Computed values

[r²SCAN] GaN [P63mc], Cu on Ga's site at the threading edge (a-type) dislocation, Burgers vector 1/3⟨11-20⟩, line along [0001], glide plane (1-100), core structure: 5/7 ring, one defect per 10.4 Å of line: Cu nearest-neighbour distance at the dislocation core (q = 0) = 1.91 angstrom, net atomic charge of Cu at the dislocation core from Löwdin population analysis, charge state 0 = 0.97 e, distance of the lowest-energy site from the dislocation core centre, charge state 0 = 1.4 angstrom, Voronoi excess volume, before segregation, of its most favourable core site at charge 0 = 13.2 %
[r²SCAN] GaSb [F-43m, no. 216], copper interstitial at the Ga-core 90-degree Shockley partial, Burgers vector 1/6⟨112⟩, line along ⟨110⟩, glide plane (111), core structure: glide set, with the double-period reconstruction, one defect per 17.3 Å of line: Cu nearest-neighbour distance at the dislocation core (q = +1) = 2.49 angstrom, net atomic charge of Cu at the dislocation core from Löwdin population analysis, charge state +1 = 0.76 e, distance of the lowest-energy site from the dislocation core centre, charge state +1 = 1.1 angstrom, Voronoi excess volume, before segregation, of its most favourable core site at charge +1 = -1.7 %
[r²SCAN] InP [F-43m], interstitial Cu at the P core of the 90° Shockley partial, Burgers vector 1/6⟨112⟩, line along ⟨110⟩, glide plane (111), core structure: glide set, with the double-period reconstruction, one defect per 16.7 Å of line: Cu nearest-neighbour distance at the dislocation core (q = -1) = 2.15 angstrom, net atomic charge of Cu at the dislocation core from Löwdin population analysis, charge state -1 = 0.69 e, distance of the lowest-energy site from the dislocation core centre, charge state -1 = 1.1 angstrom, Voronoi excess volume, before segregation, of its most favourable core site at charge -1 = -0.2 %
[r²SCAN] GaAs [F-43m, no. 216], Cu substituting for Ga at the Ga-core 60° perfect dislocation, Burgers vector 1/2⟨110⟩, line along ⟨110⟩, glide plane (111), core structure: glide set, with a 5/7 ring and a single period, one defect per 16.0 Å of line: Cu nearest-neighbour distance at the dislocation core (q = 0) = 2.41 angstrom, net atomic charge of Cu at the dislocation core from Löwdin population analysis, charge state 0 = 0.79 e, distance of the lowest-energy site from the dislocation core centre, charge state 0 = 0.9 angstrom, Voronoi excess volume, before segregation, of its most favourable core site at charge 0 = 16.6 %